Simulation summary

| Crystal | Case | Theory | Remark | Photon energy of vertical emission on electron capture at charge +6, if radiative [eV] |
|---|---|---|---|---|
| m-hafnium oxide | Se_O, 4-fold Hf-coordinated O site, mean distance 2.20 Å, total magnetic moment 0 μB for q = +6 and 1 μB for q = +5, metastable configuration for q = +6 | r²SCAN | it has rearranged away from the named sites; one charge is never the lowest (negative U); an unsure charge correction; one charge would lose its carrier to a band; such energies were too low in their lab check | 1.94 |